Computed values

- GaBa3N3 in No. 176: PBE0@PBE calculated band gap 1.94 eV